DFT results

Calculations on monoclinic GaSnBi [Cm] with DFT-LDA (remark: doubtful: the k-mesh, or the interpolation on it, may be too coarse) yield a volume of 24.7 A^3/atom. With DFT (PBEsol), we obtain for AgCdGaTe3 [Cc] a volume of 31.3 A^3/atom. Calculations on tetragonal MoMn2Al [P4/mmm] with vdW-DF-C09 yield a density of states within about 0.2 eV of the Fermi energy of 1.055 states/eV per atom, a ⟨vF⟩ of 2.125 10⁵ m/s, a spin polarization ratio near the Fermi energy of -36.70 % and a largest local spin magnetic moment μ_spin of 0.321 μB. Calculations on neutral V_Sb (next to 10 Ti) in monoclinic Ti10CuSb5 [C2] (32-atom cell, from the pure elements) with DFT (r2SCAN) yield a defect formation energy of 4.11 eV. Calculations on the (100) surface of GaAl4N5 [I-4] (7.0 Å film) with rev-vdW-DF2 yield a calculated min. direct gap of 0.605 eV. With DFT (PBEsol), we obtain for the (010) surface of Ge2Si5C [Cm] (5.5 Å film) (remark: doubtful: the cells may differ in a second way, such as a distortion that only some of them made, so their differences needn't come from the stated change) a valence band maximum below the vacuum level of 4.97 eV. With PET-OMat-S (machine-learned potential), we obtain for Sc_Zr in tetragonal Zr2IrCo [P4/mmm] (1 in 16) (remark: not the ground state) a substitution energy of -0.34 eV. Calculations on a neutral Sb interstitial in Ca3Cu2Mn2Sb4 [P-3m1] (33-atom cell, from the pure elements) with MACE-MPA-0 (machine-learned potential) yield a defect formation energy of -0.47 eV. With DFT (PBEsol), we obtain for rhombohedral Na2Sc2Ti3SnO12 [R3] a formation energy per atom of -2.86 eV/atom. With DFT (r2SCAN), we obtain for the tetragonal Pb4CdS5 (001) surface [I4/m] (8.8 Å film) an E_surf of 0.27 J m-2. Calculations on orthorhombic Li5PS4Cl2 [Amm2] with DFT (PBEsol) yield a lattice parameter a of 7.166 Å, a lattice parameter b of 10.30 Å and a lattice constant c of 5.945 Å. Calculations on Mg3PdAl [Pmmn] with DFT (PBEsol) yield a formation energy per atom of -0.32 eV/atom. With DFT (PBEsol), we obtain for Zn substituting for As in Mn4AlC2As [P-6m2] (1 in 4) (remark: doubtful) a cell spin magnetic moment of 26.25 μB. Calculations on tetragonal MgPd2Ga [P4/mmm] with hybrid DFT (HSE06) yield a density of states within about 0.4 eV of the Fermi energy of 0.345 states/eV per atom. With r²SCAN+SOC, we obtain for the monoclinic Y4CTe2 (001) surface [C2/m] (14.6 Å film) (remark: doubtful: it includes the strain energy of another functional's geometry) an E_surf of 0.53 J m-2. With HISS, we obtain for tetragonal BaPtSnGe2 [I4mm] a density of states within about 0.4 eV of the Fermi energy of 0.293 states/eV per atom.